{"formula": "hydroxylated bixbyite In2O3(111), with 3.4 bridging OH per nm²", "case": "In atom (in C2H6InO; bonded to O and C, and to 2 O of the surface) of the adsorbed product of the step O-InMe2* + H2O2 → O-InMe(OMe)* + H2O (earlier: InMe3 binds at O-H and loses Me as CH4), coverage 0.56 per nm²", "xc": "PBEsol ΔSCF on r²SCAN+rVV10 geometries", "remark": "its lab check passed, but had no case like this; the product may have lower forms", "EB(In 3d5/2) − EB(substrate In 3d5/2) [eV]": 0.99}
{"formula": "OH-terminated amorphous Al2O3 (7.2 OH nm⁻²)", "case": "In atom (in C2H6In; bonded to 2 C, and to 2 O of the surface) of the adsorbed product of the step O-H* + InMe3 → O-InMe2* + CH4, coverage = 0.90/nm2", "xc": "r²SCAN ΔSCF on r²SCAN+rVV10 geometries", "remark": "not checked against measurements; one small patch, and a learned potential made the glass; the surface is metastable, as it has a lower form; the product may have lower forms", "ΔBE(In 3d5/2) vs. In bonded to 3 C in InMe3(g) [eV]": -0.28, "ΔEIS(In 3d5/2) relative to In bonded to 3 C in gaseous InMe3 [eV]": 0.56, "core-hole screening contribution to the In 3d5/2 BE shift, referenced to In bonded to 3 C in gaseous TMI [eV]": -0.84}
{"formula": "bare, unpassivated (110) InAs", "case": "surface In atom (bonded to 3 As, and to O of the adsorbate; 0.3 Å below the adsorbate-free surface's top heavy atom) beside the adsorbed product of the step MeOH → OMe* + H* (MeOH dissociates at a bond to H), coverage = 0.64/nm2", "xc": "PBEsol ΔSCF on r²SCAN+rVV10 geometries", "remark": "its lab check passed, but had no case like this; the product may have lower forms", "EB(In 3d5/2) − EB(substrate In 3d5/2) [eV]": -0.21}
{"formula": "NH2- and H-passivated Si(100)-2×1 (one of each per dimer, NH2 lining one side of the row and H the other)", "case": "In atom (in C2H6In; bonded to 2 C, and to 2 N of the surface) of the adsorbed product of the step N-H* + InMe3 → N-InMe2* + CH4, coverage = 0.85/nm2", "xc": "HSE06 ΔSCF on r²SCAN+rVV10 geometries", "remark": "not checked against measurements; the product may have lower forms", "ΔBE(In 3d5/2) vs. In bonded to 3 C in InMe3(g) [eV]": -2.06}
{"formula": "clean Cu(100) surface", "case": "In atom (in CH3In; bonded to C, and to 4 Cu of the surface) of reacted InMe3 (split into CH3In (on Cu) and 2 × CH3 (on Cu)), coverage = 0.99/nm2", "xc": "r²SCAN ΔSCF on r²SCAN+rVV10 geometries", "remark": "not checked against measurements; other products may be lower", "work-function-corrected In 3d5/2 core-level shift relative to In bonded to 3 C in gaseous InMe3 (adsorbate-free surface Φ added) [eV]": -1.77, "initial-state part of the In 3d5/2 shift (relative to In bonded to 3 C in gaseous InMe3, after adding the adsorbate-free surface's work function) [eV]": 1.44, "final-state (screening) part of the In 3d5/2 shift (relative to In bonded to 3 C in gaseous InMe3, after adding the adsorbate-free surface's work function) [eV]": -3.21}